First-principles data

Al3InN4 (P-43m, #215) by GGA-PBEsol -> B_0 182 GPa
Cd12S9Te2Se (P31m, #157) by PET-OMat-S (machine-learned potential) -> B_0 48 GPa
Cd4SO3 (Pm-3m) by DFT-LDA -> B_0 144 GPa
PdNi5 (C2/m, #12) by MEAM (force field) -> B_0 187 GPa
In4SbAs3 (P-43m) by GGA-PBE -> B_0 45 GPa
NiCuAl2 (P4/mmm, #123) by GGA-PBE -> B_0 139 GPa
InScZnO4 (R3m, #160) by MACE-MPA-0 (machine-learned potential) -> B_0 135 GPa
AlGaSb2 (P-4m2, #115) by PET-OMat-S (machine-learned potential) -> B_0 48 GPa